First-principles data

At the r²SCAN with HSE06 band edges level, a titanium vacancy defect in Ti₂Pt₂SnSi (Pm) (Wyckoff 1b, (x, y, z) = (0.63, 0.5, 0.88)) shows an unpaired-electron count n_unp at a net charge of +2 of 0.00, an unpaired-electron count n_unp at a net charge of +1 of 1, an unpaired-electron count n_unp at a net charge of -2 of 2, an unpaired-electron count n_unp at a net charge of -3 of 1 and an unpaired-electron count n_unp at a net charge of -4 of 0.00.
According to r²SCAN with HSE06 band edges, a nitrogen dopant on an oxygen site in aluminium tantalate (C2/m) (lattice site 4i, frac. coords [0.36, 0, 0.3]) (remark: further charges may be stable) has an unpaired-electron count n_unp at a net charge of 0 of 1 and an unpaired-electron count n_unp at a net charge of -1 of 0.00.
At the r²SCAN with HSE06 band edges level, palladium at an interstitial site in baddeleyite-type hafnia shows an unpaired-electron count n_unp at a net charge of +3 of 1, an unpaired-electron count n_unp at a net charge of +2 of 0.00, an unpaired-electron count n_unp at a net charge of +1 of 1, an unpaired-electron count n_unp at a net charge of 0 of 0.00 and an unpaired-electron count n_unp at a net charge of -2 of 0.00.
At the r²SCAN with HSE06 band edges level, a sulfur antisite on the cadmium site in Mg₂CdS₃ (Fdd2) shows an unpaired-electron count n_unp at a net charge of +2 of 0.00, an unpaired-electron count n_unp at a net charge of +1 of 1, an unpaired-electron count n_unp at a net charge of 0 of 0.00, an unpaired-electron count n_unp at a net charge of -1 of 1 and an unpaired-electron count n_unp at a net charge of -2 of 0.00.
At the r²SCAN with HSE06 band edges level, an oxygen vacancy defect in neodymium iodate (P2₁/c) (4e site (0.33, 0.59, 0.88)) (remark: further charges may be stable) shows an unpaired-electron count n_unp at a net charge of +2 of 0.00, an unpaired-electron count n_unp at a net charge of +1 of 1 and an unpaired-electron count n_unp at a net charge of 0 of 0.00.
At the r²SCAN with HSE06 band edges level, a boron vacancy defect in RbBS₃ (P2₁/c) (remark: further charges may be stable) shows an unpaired-electron count n_unp at a net charge of +1 of 0.00, an unpaired-electron count n_unp at a net charge of 0 of 1, an unpaired-electron count n_unp at a net charge of -1 of 0.00, an unpaired-electron count n_unp at a net charge of -2 of 1 and an unpaired-electron count n_unp at a net charge of -3 of 0.00.
At the r²SCAN with HSE06 band edges level, Mg on Al's site in InAlN2 (I-42d) shows an unpaired-electron count n_unp at a net charge of +2 of 1, an unpaired-electron count n_unp at a net charge of +1 of 0.00, an unpaired-electron count n_unp at a net charge of 0 of 1 and an unpaired-electron count n_unp at a net charge of -1 of 0.00.
At the r²SCAN with HSE06 band edges level, an aluminum dopant on a zinc site in Bi₆ZnO₇(PO₄)₂ (C2) shows an unpaired-electron count n_unp at a net charge of +1 of 0.00, an unpaired-electron count n_unp at a net charge of 0 of 1 and an unpaired-electron count n_unp at a net charge of -1 of 0.00.
According to r²SCAN with HSE06 band edges, a manganese dopant on an iridium site in BiGaIr₂S₆ (P2₁/m) (2e site (0.25, 0.25, 0.75)) (remark: further charges may be stable) has an unpaired-electron count n_unp at a net charge of 0 of 4 and an unpaired-electron count n_unp at a net charge of -1 of 5.
At the r²SCAN+rVV10 with HSE06 band edges level, a fluorine dopant on an oxygen site in Bi₃B₅O₁₂ (Pnma) (crystallographic site 4c, frac. coords. [0.34, 0.25, 0.15]) shows an unpaired-electron count n_unp at a net charge of +1 of 0.00, an unpaired-electron count n_unp at a net charge of 0 of 1 and an unpaired-electron count n_unp at a net charge of -1 of 0.00.
According to r²SCAN with HSE06 band edges, a chlorine dopant on an oxygen site in Lu₆WO₁₂ (R3̄) (on the 18f position with (x, y, z) = (0.03, 0.18, 0.89)) has an unpaired-electron count n_unp at a net charge of +1 of 0.00 and an unpaired-electron count n_unp at a net charge of 0 of 1.
At the r²SCAN with HSE06 band edges level, an oxygen vacancy defect in Ba₂Y₂O₅ (C2/m) (at (0, 0, 0), Wyckoff 2a) (remark: further charges may be stable) shows an unpaired-electron count n_unp at a net charge of +2 of 0.00, an unpaired-electron count n_unp at a net charge of +1 of 1 and an unpaired-electron count n_unp at a net charge of 0 of 0.00.
According to r²SCAN with HSE06 band edges, a barium vacancy defect in BaIn₂O₄ (P2₁/m) has an unpaired-electron count n_unp at a net charge of +3 of 1, an unpaired-electron count n_unp at a net charge of +1 of 1, an unpaired-electron count n_unp at a net charge of 0 of 0.00, an unpaired-electron count n_unp at a net charge of -1 of 1 and an unpaired-electron count n_unp at a net charge of -2 of 0.00.
According to r²SCAN+rVV10 with HSE06 band edges, a nitrogen dopant on a selenium site in BaLaAgSe₂S (Cmcm) (remark: further charges may be stable) has an unpaired-electron count n_unp at a net charge of 0 of 1 and an unpaired-electron count n_unp at a net charge of -1 of 0.00.
According to r²SCAN with HSE06 band edges, a beryllium dopant on a boron site in Sr₆CaHf(BO₃)₆ (R3̄) has an unpaired-electron count n_unp at a net charge of +1 of 0.00, an unpaired-electron count n_unp at a net charge of 0 of 1 and an unpaired-electron count n_unp at a net charge of -1 of 0.00.
At the r²SCAN with HSE06 band edges level, a beryllium vacancy defect in MgBeSi₂P₄ (I4̄) shows an unpaired-electron count n_unp at a net charge of +2 of 0.00, an unpaired-electron count n_unp at a net charge of +1 of 1, an unpaired-electron count n_unp at a net charge of 0 of 0.00, an unpaired-electron count n_unp at a net charge of -1 of 1 and an unpaired-electron count n_unp at a net charge of -2 of 0.00.